Computed values

Task: estimate the PBEsol result for the rubidium sodium copper phosphide RbNaCuP (#11).
Answer: Hill shear modulus 11.15 GPa, Young's modulus (Voigt–Reuss–Hill average) 28.07 GPa, max. Γ phonon freq. (computed cell) 365.5 1/cm, Hill-averaged Poisson ratio 0.259, longitudinal sound speed in the polycrystalline material 3.210 km/s and polycrystalline transverse sound velocity 1.830 km/s

Task: estimate the LDA result for a (010)-oriented surface of rhenium iron phosphide ReFeP (#62) (7.5 Å thin film) (remark: doubtful: it includes the strain energy of another functional's geometry).
Answer: surface energy σ 3.5 J m-2

Q: What does r2SCAN give for the point defect V_Mo (q = 0) in chromium molybdenum fluoride CrMoF6 (#148) (32-atom supercell)?
A: The net spin magnetisation per cell is 18 μ_B and the largest single-site spin moment (m_max) is 2.610 μ_B.

Task: estimate the r2SCAN result for the (001) surface of Ba3Ca4 (I4/mmm) (15.5 Å film).
Answer: electron work function 2.2 eV

Task: estimate the TM result for intermetallic WMo4Al (#2).
Answer: density of electronic states g(E) within roughly 0.4 eV on either side of the Fermi level 0.576 states/eV per atom

Task: estimate the r2SCAN+rVV10 result for MoOI4 (#87).
Answer: cell volume per atom 31 Å^3/atom

Q: What does r2SCAN give for a (110)-oriented surface of strontium calcium silicide SrCaSi (#216) (12.9 Å thin film)?
A: The CBM depth below vacuum is 2.6 eV.

Q: What does r2SCAN give for the intermetallic Mg2In7 (0001) surface (#162) (14.4 Å thin film)?
A: The average nearest-neighbour interatomic distance is 3.151 angstrom, the slab thickness between the outermost nuclei is 12.35 angstrom and the minimum atomic pair distance r_min is 3.105 angstrom.

Q: What does HSE06 give for the intermetallic Ni2AuIn (100) surface (#119) (5.7 Å thin film) (remark: doubtful)?
A: The density of electronic states g(E) within roughly 0.2 eV on either side of the Fermi level is 0.407 states/eV per atom.

Task: estimate the r2SCAN result for the lanthanum ruthenium antimonide LaRu2Sb2 (#69).
Answer: density of electronic states g(E) within roughly 0.4 eV on either side of the Fermi level 0.479 states/eV per atom

Q: What does r2SCAN give for the point defect Ga_Cd in Pb3CdSeTe3 (#47) (1/4 substitution) (remark: doubtful: the k-mesh, or the interpolation on it, may be too coarse)?
A: The mean dopant-site bond length (CN = 6) is 3.129 angstrom.

Task: estimate the r2SCAN result for a neutral Ag vacancy (12-fold site) in Ti2AgCuAl2 (Amm2) (36-atom cell, from the pure elements).
Answer: energy of formation 1.2 eV